Relaxed structures from a DFT study of these cases:
- cleavage on the (100) plane of InP (F-43m)
- the (100) surface of InP (F-43m)

They can include metastable forms, forms that only their symmetry keeps from distorting, and reference structures, such as a clean host or a free molecule. Many lattices were held, and may come from another functional. Learned potentials proposed many of the starting structures, and made any amorphous part.

A slab (7 In and 7 P atoms), relaxed in r2SCAN with the first 4 atoms held:
14
Lattice="4.1764 0 0 0 4.1764 0 0 0 31.7" pbc="T T F"
P 0 2.088 13.633
In 0 0 15.11
P 2.088 0 16.586
In 2.088 2.088 18.063
In 2.088 2.088 6.116
P 0 2.088 7.719
In 0 0 9.203
P 2.088 0 10.68
In 2.088 2.088 12.159
P 0 2.088 19.53
In 0 0 21.025
P 2.088 0 22.465
In 2.088 2.088 23.996
P 0 2.088 25.426

A slab (7 In and 7 P atoms, net moment 1.9 μB), relaxed in r2SCAN with the first 4 atoms held:
14
Lattice="4.1764 0 0 0 4.1764 0 0 0 31.7" pbc="T T F"
P 0 2.088 13.633
In 0 0 15.11
P 2.088 0 16.586
In 2.088 2.088 18.063
In 2.088 2.088 6.118
P 0 2.088 7.713
In 0 0 9.205
P 2.088 0 10.676
In 2.088 2.088 12.161
P 0 2.088 19.531
In 0 0 21.024
P 2.088 0 22.475
In 2.088 2.088 23.987
P 0 2.088 25.402

A slab (7 In and 7 P atoms, net moment 0.4 μB), relaxed in r2SCAN with the first 4 atoms held:
14
Lattice="4.1764 0 0 0 4.1764 0 0 0 31.7" pbc="T T F"
P 0 2.088 13.633
In 0 0 15.11
P 2.088 0 16.586
In 2.088 2.088 18.063
In 2.099 1.102 6.345
P 0.011 2.089 7.659
In 0.004 0 9.179
P 2.092 4.167 10.677
In 2.089 2.079 12.144
P 0.001 2.051 19.554
In 0.107 4.123 21.035
P 2.181 0.492 22.545
In 3.542 2.287 24.065
P 1.495 3.88 24.497

A slab (14 In and 14 P atoms, net moment 0.9 μB), relaxed in r2SCAN with the first 8 atoms held:
28
Lattice="4.1764 -4.1764 0 4.1764 4.1764 0 0 0 31.7" pbc="T T F"
P 4.176 -2.088 13.633
P 4.176 2.088 13.633
In 0 0 15.11
In 4.176 0 15.11
P 2.088 0 16.586
P 6.265 0 16.586
In 2.088 -2.088 18.063
In 2.088 2.088 18.063
In 2.089 1.116 6.351
In 6.265 1.116 6.351
P 4.177 -2.076 7.667
P 4.177 2.1 7.667
In 4.177 -4.165 9.186
In 4.177 0.011 9.186
P 2.089 -0.006 10.681
P 6.265 -0.006 10.681
In 2.088 2.083 12.146
In 6.264 2.083 12.146
P 4.178 -2.124 19.553
P 4.178 2.052 19.553
In 0.109 -0.052 21.033
In 4.285 -0.052 21.033
P 2.184 0.505 22.544
P 6.361 0.505 22.544
In 3.556 -1.872 24.054
In 3.556 2.305 24.054
P 1.505 -0.284 24.496
P 5.681 -0.284 24.496

A slab (28 In and 28 P atoms, net moment 1.7 μB), relaxed in r2SCAN with the first 16 atoms held:
56
Lattice="8.3528 0 0 0 8.3528 0 0 0 31.7" pbc="T T F"
P 0 2.088 13.633
P 4.176 2.088 13.633
P 0 6.265 13.633
P 4.176 6.265 13.633
In 0 0 15.11
In 4.176 0 15.11
In 0 4.176 15.11
In 4.176 4.176 15.11
P 2.088 0 16.586
P 6.265 0 16.586
P 2.088 4.176 16.586
P 6.265 4.176 16.586
In 2.088 2.088 18.063
In 6.265 2.088 18.063
In 2.088 6.265 18.063
In 6.265 6.265 18.063
In 2.089 1.116 6.351
In 6.265 1.116 6.351
In 2.089 5.293 6.351
In 6.265 5.293 6.351
P 0.001 2.1 7.667
P 4.177 2.1 7.667
P 0.001 6.277 7.667
P 4.177 6.277 7.667
In 0 0.011 9.186
In 4.177 0.011 9.186
In 0 4.188 9.186
In 4.177 4.188 9.186
P 2.089 4.17 10.681
P 6.265 4.17 10.681
P 2.089 8.347 10.681
P 6.265 8.347 10.681
In 2.088 2.083 12.146
In 6.264 2.083 12.146
In 2.088 6.26 12.146
In 6.264 6.26 12.146
P 0.002 2.052 19.553
P 4.178 2.052 19.553
P 0.002 6.228 19.553
P 4.178 6.228 19.553
In 0.109 4.125 21.033
In 4.285 4.125 21.033
In 0.109 8.301 21.033
In 4.285 8.301 21.033
P 2.184 0.505 22.544
P 6.361 0.505 22.544
P 2.184 4.681 22.544
P 6.361 4.681 22.544
In 3.556 2.305 24.054
In 7.732 2.305 24.054
In 3.556 6.481 24.054
In 7.732 6.481 24.054
P 1.505 3.892 24.496
P 5.681 3.892 24.496
P 1.505 8.069 24.496
P 5.681 8.069 24.496

A slab (28 In and 28 P atoms), relaxed in r2SCAN with the first 16 atoms held:
56
Lattice="8.3528 0 0 0 8.3528 0 0 0 31.7" pbc="T T F"
P 0 2.088 13.633
P 4.177 2.088 13.633
P 0 6.265 13.633
P 4.177 6.265 13.633
In 0 0 15.11
In 4.177 0 15.11
In 0 4.176 15.11
In 4.177 4.176 15.11
P 2.088 0 16.586
P 6.265 0 16.586
P 2.088 4.176 16.586
P 6.265 4.176 16.586
In 2.088 2.088 18.063
In 6.265 2.088 18.063
In 2.088 6.265 18.063
In 6.265 6.265 18.063
In 2.088 1.926 5.588
In 2.088 5.017 6.286
In 6.265 5.5 6.82
In 6.265 2.69 6.883
P 0.19 2.071 7.68
P 3.987 2.071 7.68
P 0.14 6.282 7.667
P 4.037 6.282 7.667
In 0.022 0.008 9.169
In 4.155 0.008 9.169
In 0.053 4.169 9.222
In 4.124 4.169 9.222
P 6.265 8.348 10.635
P 2.088 4.173 10.742
P 6.265 4.177 10.661
P 2.088 8.343 10.683
In 6.265 2.074 12.135
In 6.265 6.276 12.138
In 2.088 2.053 12.17
In 2.088 6.287 12.174
P 0 2.176 19.538
P 4.177 2.176 19.538
P 0 6.179 19.538
P 4.177 6.179 19.538
In 0 0.001 20.837
In 4.177 0.001 20.837
In 0 4.178 21.189
In 4.177 4.178 21.189
P 2.088 0.002 22.22
P 6.265 0.002 22.22
P 2.088 4.178 22.767
P 6.265 4.178 22.767
In 2.088 1.86 23.96
In 6.265 1.86 23.96
In 2.088 6.497 23.961
In 6.265 6.497 23.961
P 0 1.07 25.254
P 4.177 1.07 25.254
P 0 7.287 25.254
P 4.177 7.287 25.254

A slab (28 In and 28 P atoms, net moment 2 μB), relaxed in r2SCAN with the first 16 atoms held:
56
Lattice="8.3528 0 0 0 8.3528 0 0 0 31.7" pbc="T T F"
P 0 2.088 13.633
P 4.177 2.088 13.633
P 0 6.265 13.633
P 4.177 6.265 13.633
In 0 0 15.11
In 4.177 0 15.11
In 0 4.176 15.11
In 4.177 4.176 15.11
P 2.088 0 16.586
P 6.265 0 16.586
P 2.088 4.176 16.586
P 6.265 4.176 16.586
In 2.088 2.088 18.063
In 6.265 2.088 18.063
In 2.088 6.265 18.063
In 6.265 6.265 18.063
In 2.088 1.939 5.586
In 2.088 5.022 6.293
In 6.265 5.501 6.82
In 6.265 2.692 6.885
P 0.19 2.075 7.681
P 3.987 2.075 7.681
P 0.139 6.285 7.669
P 4.038 6.285 7.669
In 0.023 0.012 9.17
In 4.154 0.012 9.17
In 0.052 4.172 9.224
In 4.125 4.172 9.224
P 6.265 8.351 10.636
P 2.088 4.175 10.743
P 6.265 4.179 10.663
P 2.088 8.345 10.684
In 6.265 2.076 12.136
In 6.265 6.279 12.138
In 2.088 2.055 12.171
In 2.088 6.289 12.175
P 0 2.175 19.539
P 4.177 2.175 19.539
P 0 6.178 19.539
P 4.177 6.178 19.539
In 0 0 20.836
In 4.177 0 20.836
In 0 4.177 21.188
In 4.177 4.177 21.188
P 2.088 0.001 22.219
P 6.265 0 22.219
P 2.088 4.177 22.775
P 6.265 4.177 22.774
In 2.088 1.852 23.968
In 6.265 1.851 23.967
In 2.088 6.502 23.969
In 6.265 6.502 23.969
P 0 1.065 25.286
P 4.177 1.065 25.286
P 0 7.289 25.287
P 4.177 7.289 25.287

A slab (14 In and 14 P atoms), relaxed in r2SCAN with the first 6 atoms held:
28
Lattice="4.1764 -4.1764 0 4.1764 4.1764 0 0 0 33.2" pbc="T T F"
In 0.001 -0.002 15.11
In 4.177 -0.002 15.11
P 2.089 -0.002 16.586
P 6.265 -0.002 16.586
In 2.089 -2.09 18.063
In 2.089 2.087 18.063
In 6.241 -2.096 7.365
P 3.87 -2.095 7.626
P 4.437 2.082 7.625
In 4.153 -0.007 9.189
In 8.33 -0.007 9.19
P 2.068 0.001 10.682
P 6.243 -0.009 10.682
In 6.253 -2.092 12.163
In 6.253 2.084 12.151
P 4.163 -2.09 13.634
P 4.169 2.086 13.633
P 4.179 -2.091 19.539
P 4.179 2.091 19.539
In 0.011 0 21.022
In 4.187 0 21.009
P 2.105 0.001 22.49
P 6.27 0.001 22.491
In 2.103 -2.086 23.982
In 2.103 2.089 23.982
P 4.191 -2.371 25.546
P 4.191 2.372 25.546
In 4.192 0.001 25.807
